cesium sodium iron chloride in I4/mmm, #139, S$_{\mathrm{Cl}}$ defect, 1 of 18 replaced by HSE06 hybrid DFT → substitution energy E$_{sub}$ 3.10 eV
Ni1 Ru2 in Cmcm, #63, (001)-oriented surface, film 10.5 angstroms in thickness by DFT (PBEsol) → average DOS within approximately ±0.2 eV of the Fermi level 1.214 states/eV per atom
B2 VTc by HSE06 hybrid DFT (remark: doubtful: it includes the strain energy of another functional's geometry) → heat of formation -0.57 eV/atom
Bi1 Sb1 Te3 in Pmn2$_{1}$, #31, isolated sheet, 1 ML by rVV10 → ionization potential 5.20 eV